1. MgRhP (Pnma, No. 62): DFT-r2SCAN net magnetization 0.00 μB per atom
2. Y3Bi5O12 (I-43m): DFT-r2SCAN net magnetization 0.00 μB per atom
3. Mg2Zn7Sn2TeO16 (C2221, No. 20): DFT-r2SCAN net magnetization 0.00 μB per atom
4. AcHfPS2 (Pnma, No. 62): rev-vdW-DF2 net magnetization 0.00 μB per atom
5. Ti17Ir18Sn (P4/mmm, No. 123): DFT-PBEsol net magnetization 0.00 μB per atom
6. SrC2 (C2/m, No. 12): DFT-r2SCAN net magnetization 0.00 μB per atom
7. Co2NiSb3 (P63/mcm, No. 193): DFT-r2SCAN (remark: the magnetic order is undecided) net magnetization 0.00 μB per atom
8. MgSeO3·2H2O (P21/c, No. 14): DFT-r2SCAN net magnetization 0.00 μB per atom
9. La8Ti7IrNb8O47F (P1, No. 1): r2SCANh net magnetization 0.00 μB per atom
10. KNaPbPt2Ir4B7N7Te12 (P3, No. 143): r2SCAN+rVV10 net magnetization 0.00 μB per atom
11. YAl3N4 (Cm, No. 8): r2SCAN+rVV10 net magnetization 0.00 μB per atom
12. Sc3Ti3C4 (C2/m, No. 12): DFT-r2SCAN net magnetization 0.00 μB per atom
13. PtZr8As4Te8 (R-3m): DFT-r2SCAN net magnetization 0.00 μB per atom
14. Mg2C3 (Pnnm): r2SCAN+rVV10 net magnetization 0.00 μB per atom
15. TiTa3S6 (P6322): DFT-r2SCAN net magnetization 0.00 μB per atom
16. Na2Sr7O8 (P-3m1, No. 164): r2SCAN+rVV10 net magnetization 0.00 μB per atom
17. In15IrMo8O48 (Fmm2, No. 42): r2SCANh net magnetization 0.00 μB per atom
18. Co7NiSi16 (Fm-3m, No. 225): DFT-r2SCAN net magnetization 0.00 μB per atom
19. RuO3 (P42/m, No. 84): DFT-r2SCAN net magnetization 0.00 μB per atom
20. Sc4Mg11Si (P21/m, No. 11): DFT-r2SCAN net magnetization 0.00 μB per atom
21. CeP2O7 (P212121, No. 19): r2SCAN+U net magnetization 0.00 μB per atom
22. IrSb3 (Im-3, No. 204): r2SCAN+rVV10 net magnetization 0.00 μB per atom
23. PdV2F12 (P-1, No. 2): r2SCAN+U+rVV10 net magnetization 0.00 μB per atom
24. ordered BeSe0.2S0.8 (R3m, No. 160): HSE06+D3 net magnetization 0.00 μB per atom